First-principles data

formula; system; functional; remark; result
bare Mo(110) surface; "reaction HfCl4 → HfCl4* (between the inhibitors) at a full inhibitor layer of trimethoxy(propyl)silane (bound by Si(nPr)(OMe)3 → SiC5H13O2* + CH2O* + ½ H2; 2.0 per nm²), 1.54 nm² cell"; optB88-vdW//r2SCAN+rVV10; "not checked against measurements; the inhibitors move aside, over an unknown barrier; the top may be a constrained point on the way into the layer"; "ETS relative to the separated reactants -0.02 eV; ETS − EIS, with the adsorbed state as initial state (IS) 0.60 eV"
amorphous InGaZnO4 (cooled at 270 K/ps); "O atom (bonded to 2 In and 1 Ga; to 3 In and 1 Ga without the defect; 3.66 Å from the defect) at interstitial H (charge +1; as a hydroxyl; nearest metals Ga at 2.4 Å, Ga at 2.6 Å, In at 2.7 Å, In at 2.8 Å and Ga at 2.9 Å)"; r2SCAN; "such values missed their lab check; a learned potential made the glass"; "¹⁷O quadrupolar coupling constant C_Q 3.48 MHz; EFG asymmetry parameter η 0.52"
α-cristobalite SiO2(101) with 2.4 OSiMe3 and 2.4 OH per nm²; recoil ejection of CH3 from the surface, kick along the outward normal to the group CH3 as a whole, which has 1 C-Si bond to the surface and whose C lies 1.00 Å below the highest atom, 1.63 nm² cell at 0 K, one trajectory after a recoil of 5.055 eV; r2SCAN molecular dynamics; -; "highest force resisting detachment of CH3 from the surface 3.01 eV/Å; CH3 displacement along the outward normal at peak force 0.680 Å; polar emission angle of CH3 on clearing the surface 47 degrees; in-plane translational energy of CH3 on leaving the surface 0.33 eV; kinetic energy of the CH3 group about its centre of mass as it comes free 0.00 eV; kinetic energy Ek of the slab as the CH3 comes free of the surface 0.39 eV"
non-crystalline HfO2 with 6.7 surface OH groups per square nanometer; reaction Mo(C6H6)2 → Mo(C6H6)* + C6H6, 1.19 nm² cell; optB88-vdW//r2SCAN+rVV10; "not checked against measurements; one patch of a glass that a learned potential made"; energy required to desorb the gaseous product 0.61 eV
bare Ru(0001); "(cyclopentadienyl)tris(dimethylamido)hafnium adsorbed on a full inhibitor layer of 1,3-dimethylimidazol-2-ylidene (bound by IMe → C5H7N2* + ½ H2; 3.8 per nm²), less one molecule per cell,, 1.57 nm² cell"; transition-state theory on rev-vdW-DF2//r2SCAN+rVV10; "not checked against measurements; with estimated vibrations"; "activation energy of non-dissociative desorption at 250 °C (Arrhenius) 0.84 eV; log10[k_des,mol (s⁻¹)] at 150 °C 9.1; log10[k_des,mol (s⁻¹)] at 250 °C 11.0; log10[k_des,mol (s⁻¹)] at 350 °C 12.3"
Si3N4 in the amorphous state; one Ar atom; transition-state theory on PBE0-D3(BJ) on r2SCAN+rVV10 geometries; "not checked against measurements; a learned potential made the glass; uncertain by an order of magnitude or more; a real film may be far more permeable; in some cells a lower path may be missing, or the gas only turns or shifts at the saddle, or counted from a lower form of the glass"; "log10 permeability in mol/(m s Pa) at 25 °C (dilute-gas limit, median of 5 cells) -133.3; log10 permeability in mol/(m s Pa) at 200 °C (dilute-gas limit, median of 5 cells) -89.4; log10 permeability in mol/(m s Pa) at 400 °C (dilute-gas limit, median of 5 cells) -67.1; log10 permeability in mol/(m s Pa) at 900 °C (dilute-gas limit, median of 5 cells) -44.6"
hydroxylated alpha-Al2O3 (0001) surface with 15.3 bridging OH groups per square nanometre; reaction O-H* + SiHCl3 → O-SiHCl2* + HCl (first ligand exchange), 1.37 nm² cell; transition-state theory on HSE06-D3(BJ)//r2SCAN+rVV10; r2SCAN+rVV10 missed its lab check on barriers; "log10 of the number of barrier crossings per second per free site from the gas at 1 Torr, 100 °C 1.2; log10 of the number of barrier crossings per second per free site from the gas at 1 Torr, 200 °C 1.1; log10 of the number of barrier crossings per second per free site from the gas at 1 Torr, 300 °C 1.0; log10 of the number of barrier crossings per second per free site from the gas at 1 Torr, 400 °C 1.0; common logarithm of the rate constant in s⁻¹ for the adsorbed reactant to cross the barrier at 100 °C 5.4; common logarithm of the rate constant in s⁻¹ for the adsorbed reactant to cross the barrier at 200 °C 6.8"